Calculations on H substituting for O in anti-CdI2-type Ti2O (P-3m1) (1 in 9) with HSE yield an energy of substitution of 4.93 eV.

Calculations on La replacing Hf (La_{Hf}) in orthorhombic HfSi2C3 (#44) (on 1 of 9 sublattice sites) with SevenNet-l3i5 (machine-learned potential) yield an energy of substitution of 1.84 eV.

Calculations on Si replacing Al (Si_{Al}) (13-fold site) in monoclinic Al8CuRh2 (#12) (on 1 of 24 sublattice sites) with optB88-vdW (remark: doubtful: it includes the strain energy of another functional's geometry) yield an energy of substitution of 0.52 eV.

Calculations on W replacing Sc (W_{Sc}) in cubic IrRuZrSc (#216) (on 1 of 8 sublattice sites) with mBEEF (remark: doubtful: it includes the strain energy of another functional's geometry) yield an energy of substitution of 3.39 eV.

With r²SCAN, we obtain for Cu substituting for Pd in CaPd2NiGa4 (R-3m) (1 in 8) (remark: doubtful) an energy of substitution of 0.96 eV.

Calculations on Pb replacing Ga (Pb_{Ga}) (5-fold site) in orthorhombic Ga3NiPt4La2 (#21) (on 1 of 9 sublattice sites) with rev-vdW-DF2 (remark: doubtful: it includes the strain energy of another functional's geometry) yield an energy of substitution of 1.82 eV.

With SCAN, we obtain for Ba replacing Ca (Ba_{Ca}) in rhombohedral PtRh3Ca2 (#166) (on 1 of 8 sublattice sites) (remark: doubtful: it includes the strain energy of another functional's geometry) an energy of substitution of 1.32 eV.

Calculations on Cd replacing Sb (Cd_{Sb}) (5-fold site) in orthorhombic SnIr4Sr2Sb3 (#21) (on 1 of 9 sublattice sites) with r²SCAN yield an energy of substitution of 1.51 eV.